{"compound": "palladium sulfide (Pd₅S₂)", "space_group": "#15", "method": "RPBE", "remark": "on (100)", "electrochemical double layer capacitance per unit area at the RPBE level [μF/cm²]": 13.2, "potential of zero charge (RPBE) [V]": 0.37}
{"compound": "Nd3Ru2B2N3", "space_group": "I4/mmm", "method": "r2SCAN", "B0 [GPa]": 183}
{"compound": "Ca3Pd2AsP2", "space_group": "Cmcm", "system": "(001) surface", "method": "RPBE", "remark": "on the CaPd side of (001), nearest to Pd", "DFT-RPBE H₂ dissociation barrier starting from the gas-phase molecule [eV]": 0.12}
{"compound": "C₆N₄", "space_group": "#14", "method": "a fit to the RPA's screening (on r2SCAN's bands)", "range-separation parameter μ [Å⁻¹]": 1.26}
{"compound": "Fe10O11", "space_group": "P-1", "method": "r2SCAN+U", "largest local moment [μB]": 3.94, "spontaneous magnetization [T]": 0.00, "FM stabilisation energy against the most favourable competing order [meV per magnetic atom]": -54}
{"compound": "NaCaSiO₃(OH)", "space_group": "#4", "method": "r2SCAN", "B0 [GPa]": 88}
{"compound": "Y₄Sb₃Se", "space_group": "#65", "method": "r2SCAN", "B0 [GPa]": 67}
{"compound": "lithium thallium cadmium selenide (LiTlCdSe₃)", "space_group": "#8", "method": "r2SCAN+rVV10", "crystal density [g cm⁻³]": 5.68, "decomposition energy (negative if stable) [meV/atom]": 5, "cohesive energy [eV atom⁻¹]": 2.94}